DFT results

Formula  Symmetry  Case  Functional  Remark  Result
LaLiTe₂  No. 166  -  WC  -  hole mass (harmonic mean over directions) 0.597 m_e
Al₃Lu₂P₃S₃  No. 25  -  DFT (PBEsol)  -  hole mass (harmonic mean over directions) 1.266 m_e
Mg₆SeTe₅  No. 12  ε_[010] = -1.2%, uniaxial  LAK  -  hole mass (harmonic mean over directions) 0.378 m_e; energy relative to the unstrained cell 0.994 meV/atom; uniaxial stress, positive in tension -1.032 GPa
B3 BeTe  -  ε_[110] = -1.2%, uniaxial  GLLB-SC  -  hole mass (harmonic mean over directions) 0.306 m_e
BrCN  No. 59  -  r²SCAN+D3(BJ)  doubtful  hole mass (harmonic mean over directions) 1.928 m_e
C2F6Hg2O6Se2  P-1  at 1.5 GPa  r²SCAN+D3(BJ)  doubtful  hole mass (harmonic mean over directions) 3.211 m_e
C4H5N2O3P  P21/c  at 3 GPa  HSE06+D3(BJ)  doubtful  hole mass (harmonic mean over directions) 2.587 m_e
C₈H₈I₄  No. 14  uniaxially strained by +3% along [010], zero transverse strain  rVV10  -  hole mass (harmonic mean over directions) 1.374 m_e; energy relative to the unstrained cell 0.845 meV/atom; uniaxial stress, positive in tension 0.582 GPa
InVO4  I41/a  +1.5% shear strain between [100] and [001]  DFT (PBEsol)  doubtful  hole mass (harmonic mean over directions) 1.857 m_e
NaCaLuH6  P-6  +0.8% biaxial strain in the (11-20) plane  DFT (PBEsol)  doubtful  hole mass (harmonic mean over directions) 1.282 m_e
BGa₃P₄  No. 121  P = 6 GPa  DFT (PBEsol)  -  hole mass (harmonic mean over directions) 0.257 m_e
β-Li₃N  No. 194  [112̄0], [11̄00] shear strain component = +1.5%  DFT (LDA)  -  hole mass (harmonic mean over directions) 1.187 m_e; energy relative to the unstrained cell 0.272 meV/atom; shear stress 0.700 GPa
Ag₂AlCl₆Na  No. 146  P = 6 GPa  DFT (LDA)  -  hole mass (harmonic mean over directions) 2.291 m_e
anti-La2O3-type Mg₃N₂  -  +1.5% (112̄0) biaxial strain  DFT (r2SCAN)  -  hole mass (harmonic mean over directions) 0.464 m_e; energy relative to the unstrained cell 3.349 meV/atom; mean in-plane stress, positive in tension 3.078 GPa
RbYBiH  R3m  on the lattice of RbInBiH  hybrid DFT (HSE06)  doubtful  hole mass (harmonic mean over directions) 1.426 m_e
Al₆AsNP₄  No. 156  -  DFT (r2SCAN)  -  hole mass (harmonic mean over directions) 0.379 m_e